First-principles data

At the r²SCAN level, B-doped Σ3 (111)[1-10] symmetric tilt grain boundary in bcc Mo (one impurity atom per 0.69 nm²) (remark: only its sign was checked against measurements) shows a Rice-Wang change in cleavage work per impurity atom (negative when embrittling), impurity at its minimum-energy site on either cleaved surface of 0.92 eV and a segregation-induced change in ideal work of fracture per unit area, solute at its most stable site on either fracture surface of 0.21 J/m². At the RPBE level, Al at the Σ5 symmetric tilt grain boundary on the (310) plane with [001] tilt axis in fcc Cu (one impurity atom per 0.81 nm²) (remark: only its sign in r2SCAN was checked against measurements) shows a Rice-Wang change in cleavage work per impurity atom (negative when embrittling), impurity at its minimum-energy site on either cleaved surface of 0.14 eV.